Bi2Te3-type In2Te3 in R-3m | hybrid DFT (HSE06) | calculated band gap 0.00 eV; vs experiment: In2Te3 (α, F-43m): band gap = 1.03 eV (300 K, indirect, optical)
Li4Cr3MoO8 in R-3m | r2SCAN+U | volume 9.1 Å³/atom
orthorhombic NaCaP in Amm2 | DFT (r2SCAN) | net magnetic moment 0.00 μB/atom
K2LiGaF6 in Fm-3m, temperature: 300 | Boltzmann equation in PET-MAD (on a structure that the potential relaxed and DFT didn't) | free path beyond which half of the heat is carried at 300 K by the Boltzmann equation in a learned potential 7.4 nm